First-principles data

Formula, Space group, System, Theory, Remark, Result, measured
Co2Fe8Ga, C2/m, -, "r²SCAN+DMFT at 600 K with a fixed double counting, paramagnetic, from the conductivity under 0.5 eV", -, "ħω_p (DMFT, σ(ω) integrated from 0 to 0.5 eV) 4.78 eV", -
MnMoNb4(102) surface, P4/mmm, non-spin-polarized, r2SCAN, -, surface energy γ 2.68 J/m², -
CeHf7O16, P1, -, HSE06, -, magnetic moment per atom 0.00 μB per atom, -
Nb3GeC, Cmcm, -, r2SCAN, -, magnetic moment per atom 0.00 μB per atom, -
CHf6N2(2-1-12) surface, P-31m, -, r2SCAN, -, work function φ 3.16 eV, -
As3NSn2Zn2(001) surface, C2, -, r2SCAN, -, surface energy γ 0.61 J/m², -
KNbS5, P21/c, -, r²SCANh, without LO-TO splitting, highest Γ-point phonon frequency 537 cm⁻¹, -
rocksalt magnesium sulfide, -, -, r2SCAN, -, bulk modulus 80 GPa, bulk modulus 78.9 GPa
AgAl2CuS4, I-4, -, r²SCAN+rVV10, -, V/N 19.5 Å^3/atom, -
Li2Ag5Ga, Pbam, -, r2SCAN, -, magnetic moment per atom 0.00 μB per atom, -
defect chalcopyrite cadmium gallium selenide, -, -, r2SCAN, -, ρ_calc 5.16 g/cm^3; energy relative to the most stable decomposition products -19 meV/atom; cohesive energy 3.16 eV atom⁻¹, density 5.32 g/cm³ (defect chalcopyrite)
ordered Sc1.5Al0.5N, P63/mmc, -, PBEsol, -, V/N 14.2 Å^3/atom, -